| Formula | System | Functional | Remark | Result |
|---|---|---|---|---|
| a-SiO2 slab with 4.1 surface OH per nm² | reaction toluidine → C7H8N* + H* (by N-H scission, opening one of the surface's Si-O bonds; toluidine = p-toluidine), 1.45 nm² cell, gas at 10 Pa | transition-state theory on HSE06-D3(BJ)//r2SCAN+rVV10 | r2SCAN+rVV10 missed its lab check on sticking probabilities; one patch of a glass that a learned potential made; the product can fall back, so it assumes a further step that takes 1 s; the slab has a lower form; with estimated vibrations | log10(net TOF / s⁻¹) at 150 °C, without competing reactions -11.1; log10(net TOF / s⁻¹) at 250 °C, without competing reactions -11.7; log10(net TOF / s⁻¹) at 350 °C, without competing reactions -12.3; log10(net TOF / s⁻¹) at 450 °C, without competing reactions -12.7 |
| a-WO3 surface (4.1 OH nm⁻²) representing the native oxide of tungsten | reaction O-H* + HfCl4 → O-HfCl3* + HCl at a full inhibitor layer of (dimethylamino)trimethylsilane (bound by SiMe3(NMe2) + H* → SiC3H9* + C2H7N; 2.7 per nm²), 1.46 nm² cell, gas at 10 Pa | transition-state theory on optB88-vdW//r2SCAN+rVV10 | not checked against measurements; from a constrained structure, not a true saddle; one patch of a glass that a learned potential made; the true top may be higher; with estimated vibrations | log10(net TOF / s⁻¹) at 150 °C, without competing reactions -16.0; log10(net TOF / s⁻¹) at 250 °C, without competing reactions -13.1; log10(net TOF / s⁻¹) at 350 °C, without competing reactions -11.1 |
| bare Ru(0001) | reaction Hf(OiPr)4 → C12H27HfO4* + H* (by C-H scission; Hf(OiPr)4 = tetraisopropoxohafnium) at a full inhibitor layer of aniline (bound by aniline → C6H6N* + ½ H2; 1.9 per nm²), 1.57 nm² cell, gas at 10 Pa | transition-state theory on r2SCAN+rVV10 | not checked against measurements; an unconfirmed saddle; assumes that the H is carried off; with estimated vibrations | log10(net TOF / s⁻¹) at 150 °C, without competing reactions 1.8; log10(net TOF / s⁻¹) at 250 °C, without competing reactions 3.7; log10(net TOF / s⁻¹) at 350 °C, without competing reactions 4.0 |
| bare W(110) slab | reaction [C2H5O]* + Mo(PhEt)2 → [C2H5O]Mo(PhEt)* + PhEt (Mo(PhEt)2 = bis(ethylbenzene)molybdenum) at a full inhibitor layer of ethanol (bound by EtOH → C2H5O* + ½ H2; 6.7 per nm²), less one molecule per cell,, 1.48 nm² cell, gas at 10 Pa | transition-state theory on optB88-vdW//r2SCAN+rVV10 | not checked against measurements; from a constrained structure, not a true saddle; the reference layer relaxed to a lower form; with estimated vibrations | log10(net TOF / s⁻¹) at 150 °C, without competing reactions -28.4; log10(net TOF / s⁻¹) at 250 °C, without competing reactions -23.5; log10(net TOF / s⁻¹) at 350 °C, without competing reactions -20.2 |
| a-Al2O3 slab with 7.2 surface OH per nm² | reaction Mo(MeCp)(CO)2(NO) → Mo(MeCp)(CO)(NO)* + CO (Mo(MeCp)(CO)2(NO) = dicarbonyl(methylcyclopentadienyl)(nitrosyl)molybdenum) at a full inhibitor layer of aniline (bound by aniline + OH* → C6H6N* + H2O; 4.5 per nm²), less one molecule per cell,, 1.11 nm² cell, gas at 10 Pa | transition-state theory on optB88-vdW//r2SCAN+rVV10 | not checked against measurements; a higher saddle may lie on the way; from a constrained structure, not a true saddle; one patch of a glass that a learned potential made; the constraint may raise the top; the slab has a lower form; the true top may be higher; with estimated vibrations | log10(net TOF / s⁻¹) at 150 °C, without competing reactions -38.1; log10(net TOF / s⁻¹) at 250 °C, without competing reactions -31.4; log10(net TOF / s⁻¹) at 350 °C, without competing reactions -26.7 |
| a-Ta2O5 slab with 4.7 surface OH per nm² | reaction O-H* + MoO2Cl2 → O-MoO2Cl* + HCl at a full inhibitor layer of (dimethylamino)trimethylsilane (bound by SiMe3(NMe2) + H* → SiC3H9* + C2H7N; 3.9 per nm²), less one molecule per cell,, 1.27 nm² cell, gas at 10 Pa | transition-state theory on r2SCAN+rVV10 | not checked against measurements; one patch of a glass that a learned potential made; the slab has a lower form; with estimated vibrations | log10(net TOF / s⁻¹) at 250 °C, without competing reactions -0.4; log10(net TOF / s⁻¹) at 400 °C, without competing reactions -0.4; log10(net TOF / s⁻¹) at 550 °C, without competing reactions -0.4 |
| amorphous Si3N4 with 4.3 NH2 and 4.3 NH per nm² | reaction [C4H11O3Si]* + Ru(tmm)(CO)3 → [C4H11O3Si]Ru(tmm)(CO)2* + CO (Ru(tmm)(CO)3 = tricarbonyl(trimethylenemethane)ruthenium) at a full inhibitor layer of butyltrihydroxysilane (bound by Si(nBu)(OH)3 + NH2* → SiC4H11O3* + NH3; 3.4 per nm²), less one molecule per cell,, 1.16 nm² cell, gas at 10 Pa | transition-state theory on HSE06-D3(BJ)//r2SCAN+rVV10 | not checked against measurements; its edge-sharing tetrahedra may be unusually reactive; one patch of a glass that a learned potential made; the reference layer relaxed to a lower form; the slab has a lower form; with estimated vibrations | log10(net TOF / s⁻¹) at 150 °C, without competing reactions -15.8; log10(net TOF / s⁻¹) at 250 °C, without competing reactions -12.8; log10(net TOF / s⁻¹) at 350 °C, without competing reactions -10.7 |
| bare Cu(111) slab | reaction Zr(NMe2)4 → C8H23N4Zr* + H* (by C-H scission; Zr(NMe2)4 = tetrakis(dimethylamido)zirconium) at a full inhibitor layer of acetic acid (bound by AcOH → C2H3O2* + ½ H2; 6.7 per nm²), less one molecule per cell,, 1.48 nm² cell, gas at 10 Pa | transition-state theory on optB88-vdW//r2SCAN+rVV10 | not checked against measurements; an unconfirmed saddle; assumes that the H is carried off; the inhibitors move aside, over an unknown barrier; with estimated vibrations | log10(net TOF / s⁻¹) at 150 °C, without competing reactions 2.8; log10(net TOF / s⁻¹) at 250 °C, without competing reactions 1.4; log10(net TOF / s⁻¹) at 350 °C, without competing reactions 0.5 |
| AlN(0001), with NH2 on three in four of the top Al atoms and NH3 on the rest | reaction NH2* + BuPO3H2 → O2P(OH)Bu* + NH3 (BuPO3H2 = butylphosphonic acid), 1.00 nm² cell, gas at 10 Pa | transition-state theory on HSE06-D3(BJ)//r2SCAN+rVV10 | r2SCAN+rVV10 missed its lab check on sticking probabilities; a higher saddle may lie on the way; the polar slab has an unscreened field; with estimated vibrations | log10(net TOF / s⁻¹) at 150 °C, without competing reactions -25.5; log10(net TOF / s⁻¹) at 250 °C, without competing reactions -21.1; log10(net TOF / s⁻¹) at 350 °C, without competing reactions -18.1; log10(net TOF / s⁻¹) at 450 °C, without competing reactions -16.0 |
| clean C54-TiSi2(001) | reaction [C5H7O2]* + Ru(tmm)(CO)3 → [C5H7O2]Ru(tmm)(CO)2* + CO (Ru(tmm)(CO)3 = tricarbonyl(trimethylenemethane)ruthenium) at a full inhibitor layer of acetylacetone (enol) (bound by Hacac → C5H7O2* + H*; 2.6 per nm²), less one molecule per cell,, 1.57 nm² cell, gas at 10 Pa | transition-state theory on rev-vdW-DF2//r2SCAN+rVV10 | not checked against measurements; an upper limit; assumes that the by-product leaves freely; from a constrained structure, not a true saddle; the final products' energy is unknown; the slab has a lower form; the top may be a constrained point on the way into the layer; with estimated vibrations | log10(net TOF / s⁻¹) at 150 °C, without competing reactions -9.0; log10(net TOF / s⁻¹) at 250 °C, without competing reactions -5.9; log10(net TOF / s⁻¹) at 350 °C, without competing reactions -5.3 |
| Co(0001), with a full layer of H in fcc hollows | reaction H2 → H* + H*, 0.84 nm² cell, gas at 10 Pa | transition-state theory on r2SCAN+rVV10 | this method missed its lab check on barriers; assumes that the H is carried off | log10(net TOF / s⁻¹) at 150 °C, without competing reactions -11.6; log10(net TOF / s⁻¹) at 250 °C, without competing reactions -8.9; log10(net TOF / s⁻¹) at 350 °C, without competing reactions -7.1; log10(net TOF / s⁻¹) at 450 °C, without competing reactions -5.7 |
| TiN (100), bare | reaction SiMe2(tBu)(NMe2) → C8H20NSi* + H* (by C-H scission, with the H going to the surface's N; SiMe2(tBu)(NMe2) = (tert-butyl)(dimethylamino)dimethylsilane), 1.16 nm² cell, gas at 10 Pa | transition-state theory on optB88-vdW//r2SCAN+rVV10 | r2SCAN+rVV10 missed its lab check on sticking probabilities; the product can fall back, so it assumes a further step that takes 1 s; with estimated vibrations | log10(net TOF / s⁻¹) at 150 °C, without competing reactions -14.1; log10(net TOF / s⁻¹) at 250 °C, without competing reactions -14.3; log10(net TOF / s⁻¹) at 350 °C, without competing reactions -14.4; log10(net TOF / s⁻¹) at 450 °C, without competing reactions -14.4 |